Calculated properties

compound; space group; system; method; remark; result
silanol-terminated alpha-quartz SiO2(0001) (9.7 OH nm⁻², all geminal); -; ordered monolayer of the silanetriol C11H27NO3Si (O-H* + R-Si(OH)3 → O-Si(OH)2R* + H2O, R = 11-aminoundecyl), molecules packed at 3.25 per nm², 2 to a cell; rev-vdW-DF2; "this kind of calculation missed its lab check; the silanes aren't cross-linked"; ML thickness (top atom of uncoated substrate to top atom of film, leaving out H) 11.2 Å
AlN; -; defect pair of Al-site Ca and Al-site Ca, charge +1, spin 3/2, about C1 symmetry, nucleus: N with 3 Al at 1.90 to 1.95 Å and 1 Ca at 2.19 Å, 3.46 Å from the atom with the most spin; hybrid DFT (HSE06); the ground state is unsure; "¹⁴N HFC principal value Aii (lowest in magnitude) -3.68 MHz; principal component of A(¹⁴N) with the second-largest magnitude -3.76 MHz; largest-magnitude principal component of the nitrogen-14 hyperfine interaction 32.0 MHz; core spin-polarisation contribution to the ¹⁴N Fermi contact term -11.8 MHz"
Ta-doped α-Ga2O3 (space group R-3c), 1.56% Ta on the Ga sublattice, 6.5×10²⁰ cm⁻³; -; q = 0 dopants in a periodic supercell, undoped-host r2SCAN lattice parameters, 1 site symmetry, scalar-relativistic; LAK on r2SCAN geometries; "the same calculation in HSE06 missed its lab check; another form is close in energy, and other methods may prefer it"; "electron optical mass parallel to c for the rigid-band host at equal carrier concentration 0.389 m0; optical effective mass for E ⊥ c (pure host, rigid bands, equal electron count) 0.371 m0"
substitutional magnesium (Mg_Hf) near the interface in an amorphous HfO2-on-SiO2 stack, both layers amorphous; -; 0.2 Å from interface 2 in a-SiO2, coordinated by 7 O; DFT (r2SCAN); "one site in one model; includes a wider rearrangement of the stack; involves a charge at which the stack's own anions bond to each other; not converged with the cell's size; the same calculation in HSE06 missed its lab check"; disproportionation energy U_eff for 2 D^q → D^(q+1) + D^(q−1), q = -1 -0.60 eV
amorphous In-Ga oxide (In:Ga = 1:1); -; O atom (bonded to 2 In and 1 Ga at 1.84 to 2.24 Å), defect-free, quenched sample 6; LAK on r2SCAN geometries; "such values missed their lab check; a learned potential made the glass"; ¹⁷O quadrupolar coupling constant C_Q 4.26 MHz
Si; -; interstitial Cl atom, charge 0, spin 1/2, about C2 symmetry, nucleus: Si with 4 Si at 2.30 to 2.38 Å, 2.37 Å from the atom with the most spin, mean of 2 alike; PBEsol on HSE06 geometries; "the cell is far too small for this state; sensitive to the k-mesh"; net unpaired spin inside the atomic Voronoi polyhedron 0.017 electrons
amorphous In2O3; -; "In atom (bonded to 5 O; 3.50 Å from the defect) at an O vacancy (charge +2; the missing O was bonded to 3 In; nearest metals In at 2.3 Å, In at 2.3 Å, In at 2.6 Å, In at 3.0 Å and In at 3.5 Å)"; LAK on r2SCAN geometries; "such values missed their lab check, which had only other elements; a learned potential made the glass; includes a lasting rearrangement of the glass"; ¹¹⁵In quadrupolar coupling constant C_Q 241 MHz
clean monoclinic ZrO2(-111) slab; -; "surface O atom (bonded to 2 Zr, and to Si of the adsorbate; level with the adsorbate-free surface's top heavy atom) beside intact adsorbed SiCl4, surface coverage 0.75 nm⁻²"; r2SCAN on r2SCAN+rVV10 geometries; at best metastable, as a reacted form is lower; "initial-state Bader charge of O (no core hole) -1.47 e; atoms-in-molecules (AIM) charge on O with the core vacancy present and its charge counted -0.89 e"
In-Ga-Zn oxide (amorphous, 3:2:1 metal atomic ratio); -; "O atom (bonded to 1 In and 2 Ga; 2.81 Å from the defect) at an O vacancy (charge 0; the missing O was bonded to 1 In and 2 Ga; nearest metals Ga at 1.5 Å, Ga at 1.7 Å, In at 2.7 Å, Ga at 3.3 Å and Zn at 3.6 Å)"; DFT (r2SCAN); "such values missed their lab check; a learned potential made the glass"; "¹⁷O quadrupolar coupling constant C_Q 5.11 MHz; asymmetry parameter of the nuclear quadrupole interaction 0.15"
gas-phase silyl group transfer between ReCl5 and Si2H6 producing Re(SiH3)Cl4 and SiH3Cl; -; -; ωB97X-D3(BJ) (ωB97X-V for some structures); -; "transition-state entropy at 298 K and 1 bar (relative to the separated reactants, triplet path) -171.6 J/(mol K); zero-point contribution to the transition-state enthalpy (relative to the separated reactants, triplet path) 5.0 kJ/mol"
(0001) Al0.25Ga0.75N capped with Al2O3; -; "Al atom (bonded to 4 O at 1.86 to 2.08 Å; 1.6 Å from the defect's centre; 4.1 Å into the amorphous Al2O3 from the interface at the Ga face (0001) of Al0.25Ga0.75N) at an O vacancy (charge 0; 3.6 Å into the amorphous Al2O3 from the interface at the Ga face (0001) of Al0.25Ga0.75N) in a stack"; HSE06 ΔSCF; "atoms' shifts narrowly missed their lab check; one small model of the interface; the glass has partly ordered; the frozen core made Al's shifts 12% off in test molecules"; Al 2p core-level shift (CLS) referenced to the same atom in the defect-free cell -0.92 eV
bixbyite Y2O3; -; defect pair of Y-site Ge and O-site N, charge +3, spin 1/2, on the Y site with 6 O at a mean 2.28 Å, about C1 symmetry, nucleus: Y with 5 O at 2.16 to 2.28 Å, 3.27 Å from the atom with the most spin; hybrid DFT (HSE06); the isotropic part lacks core polarization; "⁸⁹Y HFC principal value (smallest in magnitude) -0.07 MHz; yttrium-89 principal hyperfine coupling of intermediate magnitude -0.07 MHz; ⁸⁹Y HFC principal value (largest in magnitude) -1.05 MHz"
GaAs; -; defect pair of As-site N and an As vacancy, charge +3, Cs symmetry, atom: the defect's N, with 4 Ga as neighbours; DFT (r2SCAN); -; "largest principal self-force constant with all other atoms frozen 13.6 eV/Å²; self-force constant along the middle principal axis with the rest of the lattice frozen 9.85 eV/Å²; lowest eigenvalue of the single-atom Hessian (all other atoms frozen) 8.01 eV/Å²"
Si2N2O; Cmc2_1, #36; Si-site Bi, charge -2, spin 1/2, about C1 symmetry, nucleus: N with 3 Si at 1.72 to 1.74 Å, 3.18 Å from the atom with the most spin; hybrid DFT (HSE06); this charge is never the stable one; "isotropic hyperfine parameter A_iso of ¹⁴N 14.3 MHz; ¹⁴N anisotropic hyperfine constant b (A∥ = a + 2b) 2.08 MHz; quadrupolar coupling constant CQ for nitrogen-14 -2.32 MHz; nuclear quadrupole coupling asymmetry η 0.10; net unpaired spin inside the atomic Voronoi polyhedron 0.068 electrons; local s-channel spin population (PAW-sphere projection) 0.005 electrons"
β-Si3N4(0001) with 6.0 NH2 and 6.0 NH per nm²; -; "band of the C-C stretch of CH3 bonded to C (mixed with the C-C stretch of C bonded to three C and Ru; the lower in wavenumber of 2 such; one mode per cell) at the reacting site after the step Ru(dmbd)(CO)3 → Ru(dmbd)(CO)2* + CO (dmbd = 2,3-dimethylbutadiene), 1.5 nm² cell"; r2SCAN+rVV10; the product may have lower forms; "average length of the bonds undergoing the stretching vibration 1.499 Å; Cartesian harmonic force constant k coupling the two atoms along their bond 20.5 eV/Å²; fraction of the band's vibrational character from the assigned motion 44 %"
the reaction COH* → CO* + H* on Si/Ti-terminated Ti5Si3(0001); -; -; r2SCAN+rVV10//rev-vdW-DF2; "the same calculation in rev-vdW-DF2 missed its lab check; run without spin, with rev-vdW-DF2's change with spin added; the program warned about an electronic state"; intrinsic activation energy of the surface step, from the adsorbed reactant 0.36 eV
initially bare Cu2O(111), after replacing 4.8 O per nm² by 2 Cl each; -; removal of one surface atom as CuCl(g), 1.24 nm² slab cell; HSE06//r2SCAN+rVV10; "not checked against measurements; a rebuilt layer, which a real surface needn't reach; an upper bound"; removal energy at the easiest site found, with any ligands taken from the surface 2.42 eV
chlorinated rutile TiO2(110), with 2.6 terminal Cl and 2.6 bridging Cl per nm²; -; etch step *TiCl2 + *O + HF(g) + H2O(g) → *TiCl2-F + *O-H + H2O(g), where F is shared with Ti (HF splitting its H-F bond over TiCl2 and O, with H2O as the proton's relay), at a site where one Ti atom starts bonded to O at 1.83, O at 1.84, O at 1.96, O at 2.01, Cl at 2.47, Cl at 2.50 Å, 1.15 nm² cell; r2SCAN+rVV10; "includes the strain of a crowded layer; sensitive to the slab's thickness; the saddle covers only a later part of the step"; "Ti-F separation at the saddle point (bond formed in the reaction) 2.04 Å; O-H distance at the transition state (a bond that the reaction forms, shorter of two) 0.98 Å; O-H distance at the transition state (a bond that the reaction forms, longer of two) 1.43 Å; F-H separation at the saddle point (bond broken in the reaction) 1.98 Å; O-H separation at the saddle point (bond broken in the reaction) 1.10 Å; lower bound on the imaginary frequency of the transition state 154 cm⁻¹"
gas-phase oxidative addition of H2O to Pt(CH2CHCH2)2 to form PtH(CH2CHCH2)2(OH); -; -; PW6B95-D3(BJ)//ωB97X-D3(BJ); "the same calculation in ωB97M-V missed its lab check on transition metals' reaction enthalpies; the path may end in a higher isomer of the product"; reaction enthalpy ΔHr (298 K) 125.7 kJ mol⁻¹
amorphous In-Ga-O with In:Ga = 3:1; -; "O atom (bonded to 2 In and 1 Ga; 3.34 Å from the defect) at interstitial H (charge -1; as a hydroxyl; nearest metals Ga at 2.7 Å, Ga at 2.7 Å, In at 2.8 Å, In at 2.8 Å and Ga at 3.2 Å)"; DFT (r2SCAN); "not checked against measurements; a learned potential made the glass; metals trap two of the electrons, and in HSE06 such forms are almost never as stable as charge +1; includes a lasting rearrangement of the glass; without the cell's charged background, about 0.2 eV higher per unit of positive charge; with the core hole its sign may differ"; "initial-state O 1s core-level binding energy shift relative to the O average in the defect-free film 0.20 eV; O 1s binding energy shift without final-state effects, relative to the same atom in the absence of the defect 0.20 eV"
vacuum-separated Hf0.5Zr0.5O2 (100) slab containing 8 cation planes and constructed from the tetragonal structure (space group P42/nmc); -; Miller indices referred to a 3.6 × 3.6 × 5.2 Å cell, alternating Hf and Zr planes, 1 O adsorbed as peroxide per 37 Å² cell on each surface; r2SCAN+rVV10; "not checked against measurements; it may have no barrier to the lower form; only metastable"; cation interlayer relaxation Δd_7,8 vs. bulk (counted from the higher-E_vac surface) -19.4 %
Al(CH3)3 adsorbed on Ru(10-15) already carrying 5.9 Al adatoms per square nanometre; -; slab cell with a surface area of 1.35 nm²; optB88-vdW//rev-vdW-DF2; "the same calculation in rev-vdW-DF2 missed its lab check on clean surfaces; an adsorbed state may be short-lived; it may split as it lands"; ΔE_ads (negative for stable adsorption) -1.82 eV
alpha-Al2O3; R-3c; Mo on Al's site, net spin 2 μB at charge +1 and 3 μB at charge 0; HISS; -; "configuration coordinate displacement ΔQ for the +1/0 transition 0.92 amu^½ Å; largest atomic displacement between the +1 and 0 charge states 0.08 Å"
unfunctionalized NiAl(110); -; ordered monolayer of the phosphonic acid C8H19O3P (R-PO(OH)2 → RPO3* + H2, R = octyl); rev-vdW-DF2; "not checked against measurements; a small difference, which magnifies errors; at one density or more, the molecules pull a cation off the surface, and may etch it"; incremental reaction energy per added molecule (3.46 → 4.33 nm⁻², negative if exothermic) -0.1 eV
In-Ga-Zn oxide (amorphous, 1:4:1 metal atomic ratio); -; "O atom (bonded to 1 In and 2 Ga; 2.73 Å from the defect) at an O vacancy with one H 3.1 Å away (charge -1; as H on metal; the missing O was bonded to 3 Ga; the metals nearest to the vacant site are Ga at 1.6 Å, Ga at 2.3 Å, Ga at 2.6 Å, Ga at 3.0 Å and Zn at 3.2 Å)"; HSE06 on r2SCAN geometries; "such values missed their lab check; a learned potential made the glass; it may ionize in a larger cell; metals trap two of the electrons, and in HSE06 such forms are almost never as stable as charge +1; includes a lasting rearrangement of the glass"; ¹⁷O quadrupolar coupling constant C_Q 4.85 MHz
the gas-phase protolysis WBr5 + H2O2 → W(OOH)Br4 + HBr; -; -; PW6B95-D3(BJ)//ωB97X-D3(BJ); "the same calculation in ωB97M-V missed its lab check on transition metals' reaction enthalpies; strong spin-orbit coupling is left out"; reaction enthalpy ΔHr (298 K) -15.8 kJ mol⁻¹
single Ag adatom at a triangular-microfacet step edge (B step) on the (111) face of Au; -; -; transition-state theory on r2SCAN+rVV10; this method missed its lab check on barriers; "downhill hop rate across the step edge, per path, 25 °C 4.5e+06 s⁻¹; downhill hop rate across the step edge, per path, 100 °C 5.9e+07 s⁻¹; downhill hop rate across the step edge, per path, 250 °C 1.1e+09 s⁻¹; downhill hop rate across the step edge, per path, 400 °C 5.6e+09 s⁻¹"
excess Au atom in non-crystalline ZrB2; -; relaxed from the largest voids, site-averaged; RPBE on r2SCAN geometries; "not checked against measurements; a learned potential made the glass"; heat of solution relative to bulk Au 0.94 eV
OH-terminated amorphous InGaZnO4 (6.9 OH nm⁻²); -; band of the O-H stretch of weakly hydrogen-bonded OH bonded to two Zn (one mode per cell) at the reacting site after the step O-AlCl2* + H2O → O-AlCl(OH)* + HCl (earlier: AlCl3 monomer binds at O-H and loses Cl as HCl), 1.2 nm² per periodic cell; r2SCAN+rVV10; "such values missed their lab check in r2SCAN+rVV10; one small patch, and a learned potential made the glass; noisy force constants; the product may have lower forms; rough for a hydrogen-bonded group"; Morse estimate of the anharmonic vibrational wave number 3540 cm⁻¹
an O vacancy near the interface of HfO2 on GaN(0001); -; 1.5 Å into the amorphous HfO2 from interface 2, the N face, (000-1), of GaN against HfO2, at a site bonded to 3 Hf; TASK; "one site in one model; shallow levels aren't counted; the defect moves or rebonds away from this site"; "preferred charge state in the p-type limit (Fermi level at the GaN VBM) 1 e; lowest-energy charge state with the Fermi level at the GaN CBM 0.00 e"
In-Ga-Zn oxide (amorphous, 1:1:2 metal atomic ratio); -; "Zn atom (neighbours O at 1.92, 1.95, 2.02 and 2.17 Å; nearest metal Ga at 2.75 Å; 2.46 Å from the defect) at interstitial H (charge +1; as a hydroxyl; nearest metals Zn at 2.5 Å, Zn at 2.5 Å, In at 2.7 Å, In at 2.7 Å and In at 2.7 Å)"; HSE06 on r2SCAN geometries; "such values missed their lab check; a learned potential made the glass; includes a lasting rearrangement of the glass"; "⁶⁷Zn quadrupole coupling C_Q (eQV_zz/h) 34.7 MHz; asymmetry parameter of the nuclear quadrupole interaction 0.54"
pre-reaction complex of the gas-phase abstraction Sc(N(CH3)2)3 + CH3 → Sc(CH3NCH2)(N(CH3)2)2 + CH4; -; doublet state; ωB97M-V//ωB97X-D3(BJ); not checked against measurements; H − H(separated reactants) at 298 K -64.2 kJ mol⁻¹